First-principles data

Calculations on one CH4 molecule in low-density SiO₂ glass (at one supercell's bottleneck, ringed by 9 Si and 9 O atoms and centred 2.6 Å from the nearest atom of the empty host, with a closest H–O contact of 2.38 Å) with PBE0-D3(BJ) on r2SCAN+rVV10 geometries (remark: not checked against measurements; the glass is a bond-switching model) yield a permeation energy barrier ΔE_perm (top of the easiest pathway through the glass, with the free gas as zero) of 0.17 eV and an energy barrier for diffusion along the easiest path through the glass (highest point minus lowest-energy site) of 0.48 eV.
With r2SCAN+rVV10, we obtain for one N2 molecule in carbon-doped oxide (SiCOH) with one CH3 per Si (amorphous Si₂₂C₂₂O₃₃H₆₆ model) (at one supercell's bottleneck, with a closest N–H contact of 2.44 Å and its centre 1.94 Å from the nearest atom of the empty host) (remark: not checked against measurements; the glass is a bond-switching model; what the saddle joins is unconfirmed; a lower path may be missing; the top is approximate, as no saddle converged) a permeation energy barrier ΔE_perm (top of the easiest pathway through the glass, with the free gas as zero) of 0.20 eV, an energy barrier for diffusion along the easiest path through the glass (highest point minus lowest-energy site) of 0.42 eV and a zero-point energy (ZPE) correction to the energy barrier for permeation of 0.03 eV.
With rev-vdW-DF2 on r2SCAN+rVV10 geometries, we obtain for one He atom in bridged organosilica glass (SiCOH) with 25% CH₂ and 75% O bridges (simulated as Si₃₂C₁₆O₄₈H₃₂) (at one supercell's bottleneck, ringed by 7 Si and 7 O atoms and centred 2.46 Å from the nearest atom of the empty host, with a closest He–O contact of 2.52 Å) (remark: not checked against measurements; the glass is a bond-switching model) a permeation energy barrier ΔE_perm (top of the easiest pathway through the glass, with the free gas as zero) of 0.10 eV and an energy barrier for diffusion along the easiest path through the glass (highest point minus lowest-energy site) of 0.15 eV.
Calculations on one triplet O2 molecule in OSG (SiCOH) with two methyl groups per three Si atoms (modeled as Si₂₇C₁₈O₄₅H₅₄) (at one supercell's bottleneck, with a closest O–H contact of 2.54 Å and its centre 1.87 Å from the nearest atom of the empty host) with PBE0-D3(BJ) on r2SCAN+rVV10 geometries (remark: not checked against measurements; the glass is a bond-switching model; the search can miss sites where the gas takes an electron or reacts; what the saddle joins is unconfirmed) yield a permeation energy barrier ΔE_perm (top of the easiest pathway through the glass, with the free gas as zero) of -0.04 eV and an energy barrier for diffusion along the easiest path through the glass (highest point minus lowest-energy site) of 0.08 eV.
With r2SCAN on r2SCAN+rVV10 geometries, we obtain for one CH4 molecule in amorphous Si₄₀C₄₄H₆₀ (SiC:H, [H] = 42 at.%) (single-cell bottleneck, ring: 10 Si + 10 C, centre to nearest atom of unperturbed glass: 1.29 Å, shortest contact: H–H 1.69 Å) (remark: not checked against measurements; the glass is a bond-switching model) a permeation energy barrier ΔE_perm (top of the easiest pathway through the glass, with the free gas as zero) of 2.97 eV and an energy barrier for diffusion along the easiest path through the glass (highest point minus lowest-energy site) of 2.52 eV.
With rev-vdW-DF2 on r2SCAN+rVV10 geometries, we obtain for one Xe atom in SiOCN glass (H atomic fraction 11%, model stoichiometry Si₄₀O₄₀N₁₈C₁₀H₁₄) (at the diffusion bottleneck of one supercell, ring containing 9 Si, 2 C, 4 N and 3 O, centred 1.67 Å from the nearest atom of the undistorted network, closest approach Xe···H 2.48 Å) (remark: not checked against measurements; the glass is a bond-switching model) a permeation energy barrier ΔE_perm (top of the easiest pathway through the glass, with the free gas as zero) of 2.64 eV and an energy barrier for diffusion along the easiest path through the glass (highest point minus lowest-energy site) of 3.01 eV.